Task: estimate the DFT-HSE06 result for a Rh-for-W substitution (Rh_{W}) in β-tungsten diphosphide (site fraction 1/12).
Answer: substitution energy E_sub 0.41 eV

Q: What does DFT-r2SCAN give for a Ca-for-In substitution (Ca_{In}) in cubic indium monotelluride (InTe) (Fm-3m) (site fraction 1/16)?
A: The substitution energy E_sub is -2.56 eV.

Q: What does DFT-HSE06 give for a S-for-F substitution (S_{F}) (site 3 of 3) in orthorhombic Sn2BaF5I (Pmma) (site fraction 1/20) (remark: doubtful: it includes the strain energy of another functional's geometry)?
A: The substitution energy E_sub is 5.01 eV.

Task: estimate the DFT-r2SCAN result for a Hg-for-In substitution (Hg_{In}) in hexagonal InHf4MgC2 (P-6m2) (site fraction 1/4).
Answer: substitution energy E_sub 0.49 eV

Q: What does DFT-HSE06 give for a Li-for-Cd substitution (Li_{Cd}) in tetragonal CdSrRb2As2 (P-4m2) (site fraction 1/4) (remark: doubtful: it includes the strain energy of another functional's geometry)?
A: The substitution energy E_sub is 0.75 eV.

Task: estimate the DFT-r2SCAN result for a Ti-for-Sc substitution (Ti_{Sc}) in tetragonal Mn2Sc2CSi2 (I4/mmm) (site fraction 1/10).
Answer: substitution energy E_sub 0.25 eV

Task: estimate the PET-OMat-S+D3(BJ) (machine-learned potential) result for a Zn-for-Al substitution (Zn_{Al}) in orthorhombic gadolinium aluminate (site fraction 1/8).
Answer: substitution energy E_sub 5.31 eV

Task: estimate the DFT-HSE06 result for an Au-for-Pd substitution (Au_{Pd}) in cubic Ni4PdTi (F-43m) (site fraction 1/4).
Answer: substitution energy E_sub 0.09 eV

Q: What does DFT-r2SCAN give for Ge substituting for Ga (site 3 of 3) in Ca2Cu3ZnGa4 (P-4m2) (1 in 16) (remark: doubtful: the cells may differ in a second way, such as a distortion that only some of them made, so their differences needn't come from the stated change)?
A: The substitution energy E_sub is -0.32 eV.

Task: estimate the r²SCAN+SOC result for N substituting for C (site 4 of 6) in Sn2Si5C6Ge (R3m) (1 in 18) (remark: doubtful: it includes the strain energy of another functional's geometry).
Answer: substitution energy E_sub 0.44 eV

Task: estimate the SevenNet-0 (machine-learned potential) result for a Cl-for-Te substitution (Cl_{Te}) (next to 3 Sn) in trigonal SnHfSe2Te2 (P3m1) (site fraction 1/8) (remark: doubtful: it includes the strain energy of another functional's geometry).
Answer: substitution energy E_sub -1.32 eV

Task: estimate the DFT-r2SCAN result for As substituting for Se (site 1 of 3) in Cd7ZnS5Se3 (P3m1) (1 in 9).
Answer: substitution energy E_sub 2.13 eV

Q: What does MS1 give for an I-for-Se substitution (I_{Se}) in tetradymite-type Bi2Te2Se (R-3m) (site fraction 1/7) (remark: doubtful: it includes the strain energy of another functional's geometry)?
A: The substitution energy E_sub is 0.57 eV.

Task: estimate the DFT-PBEsol result for a Bi-for-Sb substitution (Bi_{Sb}) (site 3 of 3) in tetragonal CuPd3Sr2Sb4 (P-4m2) (site fraction 1/16).
Answer: substitution energy E_sub 0.52 eV

Task: estimate the DFT-PBEsol result for In substituting for Hf in Sr2HfPtO6 (C2/m) (1 in 4).
Answer: substitution energy E_sub 7.21 eV

Q: What does DFT-r2SCAN give for S substituting for P in SrRh2P2 (I4/mmm) (1 in 10)?
A: The substitution energy E_sub is 0.04 eV.

Task: estimate the DFT-r2SCAN result for a Cu-for-Fe substitution (Cu_{Fe}) in rhombohedral FeRb2Se2O6 (R-3m) (site fraction 1/4).
Answer: substitution energy E_sub 1.10 eV

Q: What does vdW-DF give for Ge substituting for As (site 3 of 4) in In6GaAs7 (P1) (1 in 14) (remark: doubtful: it includes the strain energy of another functional's geometry)?
A: The substitution energy E_sub is 1.17 eV.

Q: What does MACE-MPA-0 (machine-learned potential) give for Br substituting for S (next to 1 Cu and 3 Sc) in YSc4CuS8 (R3m) (1 in 16)?
A: The substitution energy E_sub is 0.03 eV.

Task: estimate the MACE-MPA-0 (machine-learned potential) result for a Ga-for-Cu substitution (Ga_{Cu}) (site 1 of 2) in kesterite copper zinc germanium sulfide (I-4) (site fraction 1/8).
Answer: substitution energy E_sub 0.60 eV

Task: estimate the r²SCAN+rVV10 result for a Sb-for-S substitution (Sb_{S}) in hexagonal tungsten sulfoselenide (WSeS) (P-6m2) (site fraction 1/8).
Answer: substitution energy E_sub 2.74 eV

Q: What does PET-OMat-S (machine-learned potential) give for Ag substituting for Pt (14-fold site) in CaSc2Pt3 (P4/mmm) (1 in 12)?
A: The substitution energy E_sub is 1.61 eV.

Task: estimate the DFT-HSE06 result for an In-for-Pd substitution (In_{Pd}) in tetragonal Al5PdY (P4/mmm) (site fraction 1/4).
Answer: substitution energy E_sub 4.41 eV

Q: What does DFT (LDA) give for a Cu-for-Nb substitution (Cu_{Nb}) (site 2 of 2) in orthorhombic IrNb (Pmma) (site fraction 1/12) (remark: doubtful: it includes the strain energy of another functional's geometry)?
A: The substitution energy E_sub is 1.20 eV.